Computed values

Task: estimate the r2SCAN meta-GGA result for Al2Au3Zr (P63/mmc, no. 194).
Answer: unscreened plasma frequency 3.71 eV, rms Fermi velocity ⟨v_F²⟩^(1/2) 4.48 ×10⁵ m/s, figure of merit ρ0λ 18.0 ×10⁻¹⁶ Ω m², min. plasma freq. 2.93 eV, largest intraband plasma frequency 4.04 eV and electrical resistivity times electron mean free path (ρ·λ) for transport along the best axis 15.5 ×10⁻¹⁶ Ω m²

Task: estimate the r2SCAN meta-GGA result for Sn3InAg4Sr2 (P-4m2, no. 115).
Answer: unscreened plasma frequency 5.03 eV, rms Fermi velocity ⟨v_F²⟩^(1/2) 7.67 ×10⁵ m/s, figure of merit ρ0λ 15.3 ×10⁻¹⁶ Ω m², min. plasma freq. 4.33 eV, largest intraband plasma frequency 5.34 eV and electrical resistivity times electron mean free path (ρ·λ) for transport along the best axis 13.4 ×10⁻¹⁶ Ω m²

Q: What does r2SCAN meta-GGA give for tantalum nitride (P-62m, no. 189)?
A: The unscreened plasma frequency is 3.24 eV, the rms Fermi velocity ⟨v_F²⟩^(1/2) is 7.46 ×10⁵ m/s, the figure of merit ρ0λ is 36.3 ×10⁻¹⁶ Ω m², the min. plasma freq. is 3.20 eV, the largest intraband plasma frequency is 3.26 eV and the electrical resistivity times electron mean free path (ρ·λ) for transport along the best axis is 34.8 ×10⁻¹⁶ Ω m².

Task: estimate the r2SCAN meta-GGA result for C14 WBe2 (P63/mmc).
Answer: unscreened plasma frequency 3.35 eV, rms Fermi velocity ⟨v_F²⟩^(1/2) 3.54 ×10⁵ m/s, figure of merit ρ0λ 17.9 ×10⁻¹⁶ Ω m², min. plasma freq. 3.03 eV, largest intraband plasma frequency 3.91 eV and electrical resistivity times electron mean free path (ρ·λ) for transport along the best axis 13.2 ×10⁻¹⁶ Ω m²

Task: estimate the r2SCAN+rVV10 result for GaHg2Br (P21/m, no. 11).
Answer: unscreened plasma frequency 3.14 eV, rms Fermi velocity ⟨v_F²⟩^(1/2) 8.97 ×10⁵ m/s, figure of merit ρ0λ 47.6 ×10⁻¹⁶ Ω m², min. plasma freq. 1.71 eV, largest intraband plasma frequency 3.79 eV and electrical resistivity times electron mean free path (ρ·λ) for transport along the best axis 35.0 ×10⁻¹⁶ Ω m²

Task: estimate the r2SCAN+rVV10 result for CaFeB (P4/nmm).
Answer: unscreened plasma frequency 2.71 eV, rms Fermi velocity ⟨v_F²⟩^(1/2) 2.98 ×10⁵ m/s, figure of merit ρ0λ 22.4 ×10⁻¹⁶ Ω m², min. plasma freq. 1.28 eV, largest intraband plasma frequency 3.20 eV and electrical resistivity times electron mean free path (ρ·λ) for transport along the best axis 16.5 ×10⁻¹⁶ Ω m²

Task: estimate the r2SCAN meta-GGA result for InZnPdSc (F-43m, no. 216).
Answer: unscreened plasma frequency 4.89 eV, rms Fermi velocity ⟨v_F²⟩^(1/2) 6.32 ×10⁵ m/s and figure of merit ρ0λ 13.6 ×10⁻¹⁶ Ω m²

Task: estimate the r2SCAN meta-GGA result for Fe4Ba2AsP3 (Amm2, no. 38).
Answer: unscreened plasma frequency 1.18 eV, rms Fermi velocity ⟨v_F²⟩^(1/2) 3.07 ×10⁵ m/s, figure of merit ρ0λ 113 ×10⁻¹⁶ Ω m², min. plasma freq. 1.10 eV, largest intraband plasma frequency 1.23 eV and electrical resistivity times electron mean free path (ρ·λ) for transport along the best axis 99.0 ×10⁻¹⁶ Ω m²

Task: estimate the r2SCAN meta-GGA result for CuPt3 (R-3m, no. 166).
Answer: unscreened plasma frequency 7.28 eV, rms Fermi velocity ⟨v_F²⟩^(1/2) 5.22 ×10⁵ m/s, figure of merit ρ0λ 5.72 ×10⁻¹⁶ Ω m², min. plasma freq. 4.99 eV, largest intraband plasma frequency 8.19 eV and electrical resistivity times electron mean free path (ρ·λ) for transport along the best axis 4.55 ×10⁻¹⁶ Ω m²

Task: estimate the r2SCAN meta-GGA result for SnAlNi6 (P4/mmm, no. 123).
Answer: unscreened plasma frequency 2.41 eV, rms Fermi velocity ⟨v_F²⟩^(1/2) 2.63 ×10⁵ m/s, figure of merit ρ0λ 25.5 ×10⁻¹⁶ Ω m², min. plasma freq. 2.22 eV, largest intraband plasma frequency 2.50 eV and electrical resistivity times electron mean free path (ρ·λ) for transport along the best axis 22.3 ×10⁻¹⁶ Ω m²

Task: estimate the r2SCAN meta-GGA result for CoFe3 (P21/m, no. 11).
Answer: unscreened plasma frequency 6.13 eV, rms Fermi velocity ⟨v_F²⟩^(1/2) 6.19 ×10⁵ m/s, figure of merit ρ0λ 10.9 ×10⁻¹⁶ Ω m², min. plasma freq. 5.88 eV, largest intraband plasma frequency 6.25 eV and electrical resistivity times electron mean free path (ρ·λ) for transport along the best axis 10.0 ×10⁻¹⁶ Ω m²

Q: What does r2SCAN meta-GGA give for InAu2Y2 (P4/mbm, no. 127)?
A: The unscreened plasma frequency is 3.94 eV, the rms Fermi velocity ⟨v_F²⟩^(1/2) is 4.68 ×10⁵ m/s, the figure of merit ρ0λ is 16.5 ×10⁻¹⁶ Ω m², the min. plasma freq. is 2.96 eV, the largest intraband plasma frequency is 5.41 eV and the electrical resistivity times electron mean free path (ρ·λ) for transport along the best axis is 9.31 ×10⁻¹⁶ Ω m².